Crystal  Case  Theory  Remark  Harmonic wave number of the lowest-energy mode in the band [cm-1]  Highest harmonic frequency in the band [cm-1]
α-cristobalite SiO2(101) with 4.9 single silanols per nm²  band of the rock of CH3 bonded to Si (2 modes per cell) at the reacting site after the step O-H* + SiMe2(NMe2)2 → O-SiMe(NMe2)2* + CH4, 1.6 nm² cell  r2SCAN+rVV10  such values missed their lab check in r2SCAN+rVV10; the product may have lower forms  808  818